First-principles data

According to GGA-PBE, trigonal SiWN2 (11-20) (space group P3m1, trigonal) (4.3 Å film) (remark: doubtful: the gap is so narrow that the bands may be crossed or inverted) has a calculated band gap of 0.10 eV.
According to GGA-PBEsol, C54 titanium disilicide has a density of states within about 0.2 eV of the Fermi level of 0.370 states/eV per atom.
At the GGA-PBE level, monoclinic CuAl6 (100) (space group C2/m, monoclinic) (13.3 Å film) shows a mean distance to the nearest neighbour of 2.676 Å, a distance between the film's outermost nuclei of 12.37 Å and a shortest distance between two atoms of 2.602 Å.
According to GGA-PBE, hexagonal Mn3Ir (0001) (space group P63/mmc, hexagonal) (6.1 Å film) (remark: doubtful) has a work function of 5.00 eV.
According to GGA-PBE, a (001) slab of indium (In) (about 12 Å thick) has a work function of 3.78 eV.
At the SevenNet-0 (machine-learned potential) level, rhombohedral ordered YIn0.5Al0.5O3 (space group R3, rhombohedral) shows a bulk modulus of 127 GPa.
At the GGA-PBE level, PbSb2O6 (space group P-31m) shows an elastic constant C44 of 35.34 GPa, a Poisson's ratio (Hill average) of 0.298, a longitudinal speed of sound in a polycrystal of 4.778 km/s, a transverse speed of sound in a polycrystal of 2.561 km/s and an elastic Debye temperature of 343.4 K.
According to GGA-PBE, a neutral Sn-on-Ge antisite (Sn_Ge) (site 1 of 7) in orthorhombic ordered Sn0.125Ge0.875 (space group Pmm2, orthorhombic) (32-atom cell) has a mean outward shift of the defect site's first shell of neighbours of 0.110 Å and a largest shift of a host atom of 0.132 Å.
In experiments on CsI (Pm-3m), the formation enthalpy is -83.91 kcal/mol, or -1.819 eV/atom (298 K). According to GGA-PBEsol, CsI (space group Fm-3m) has a formation energy of -1.70 eV per atom.
According to WC, orthorhombic TiGeO4 (010) (space group Cmmm, orthorhombic) (9.6 Å film) (remark: doubtful: it includes the strain energy of another functional's geometry) has a surface energy of 1.16 J/m².
According to GGA-PBE, Ni2PtPd3Si3 (space group Amm2) has a density of states within about 0.4 eV of the Fermi level of 0.258 states/eV per atom.
According to PET-OMat-S (machine-learned potential), HfTiN (space group Cmmm) (remark: without LO-TO splitting) has a highest zone-center phonon frequency of 574 cm⁻¹.